Computed values

hexagonal Ba3As2P [P-62m] by HSE06 + SOC -> undoped electrical conductivity over relaxation time at 600 K 0.00082 ×10¹⁸ per Ω m s, undoped electrical conductivity over relaxation time at 900 K 0.035 ×10¹⁸ per Ω m s
tetragonal HoAgTe2 [P-42_1m] by r2SCAN + SOC (remark: The undoped crystal's own electrons and holes change the coefficient by 10 μV/K or more up to 10¹⁸ per cm³ at 900 K, and the second set's often at heavier doping and lower temperature too. Those values hang on the gap, and on giving electrons and holes the same relaxation time. r2SCAN usually makes a gap too narrow. In the DFT code and without spin-orbit coupling, HSE06 gives these bands a gap of 1.42 eV) -> intrinsic Seebeck coefficient at 600 K with DOS scattering 455 uV/K, intrinsic Seebeck coefficient at 900 K with DOS scattering 270 uV/K
trigonal LaRhTeO6 [P-31c], at 300 K by r2SCAN meta-GGA -> frequency at which the normalised accumulated lattice thermal conductivity for 100 nm crystallites reaches 50% 84 cm^-1, frequency at which the normalised accumulated lattice thermal conductivity for 100 nm crystallites reaches 90% 284 cm^-1
wurtzite BAs, electron carriers by r2SCAN + SOC -> Seebeck coefficient at 900 K and a carrier concentration of 1e+18 cm⁻³ -704 uV/K, Seebeck coefficient at 900 K and a carrier concentration of 1e+19 cm⁻³ -508 uV/K, Seebeck coefficient at 900 K and a carrier concentration of 1e+20 cm⁻³ -315 uV/K, Seebeck coefficient at 900 K and a carrier concentration of 1e+21 cm⁻³ -152 uV/K
tetragonal MgPdAu2 [P4/mmm] by PBEsol + SOC -> Eliashberg coupling constant λ 0.13, partial λ of the lowest three phonon branches relative to λ_tot 49 %, superconducting critical temperature Tc 0.00 K, Tc^aniso 0.00 K, phonon-enhanced Sommerfeld coefficient 2.1 mJ/(K² mol of formula units), N(EF) for both spins 0.20 per eV per atom
hexagonal CaAs2O6 [P6_3/mcm], at 300 K by r2SCAN meta-GGA -> frequency at which the normalised accumulated lattice thermal conductivity for 100 nm crystallites reaches 50% 123 cm^-1, frequency at which the normalised accumulated lattice thermal conductivity for 100 nm crystallites reaches 90% 365 cm^-1
triclinic SrAg2SiSe3S [P1] by r2SCAN and r2SCAN+rVV10 -> maximum Pockels coefficient r_max 2.47 pm/V, largest product of the cubed refractive index and the Pockels coefficient 42.1 pm/V, maximum electro-optic figure of merit n³r/ε (ε along the field) 3.16 pm/V
monoclinic Li3(TeO3)(OH) [P2_1/m] by r2SCAN+rVV10 -> F_vib(50 K) 97 meV atom⁻¹, F_vib(100 K) 95 meV atom⁻¹, F_vib(200 K) 87 meV atom⁻¹, F_vib(298 K) 73 meV atom⁻¹, F_vib(600 K) -4 meV atom⁻¹, F_vib(1000 K) -158 meV atom⁻¹
double perovskite Ca2CrSbO6, at 600 K by r2SCAN+U -> median mean free path of heat carriers 21 nm, median vg (heat carriers) 3.9 km s⁻¹, median phonon scattering time for heat-carrying modes 4.5 ps
rhombohedral K2PbBe2F8 [R-3m] by r2SCAN meta-GGA -> ΔHf -3.21 eV per atom
monoclinic Sr2HoNbO6 [P2_1/c], at 600 K by r2SCAN meta-GGA -> κL,a 1.7 W m-1 K-1, lattice thermal conductivity along [010] 1.6 W m-1 K-1, c-axis phonon thermal conductivity kph 1.7 W m-1 K-1
monoclinic BaMgF6 [C2/m] by r2SCAN meta-GGA (remark: without LO-TO splitting) -> highest optical phonon frequency at Γ 547 cm^-1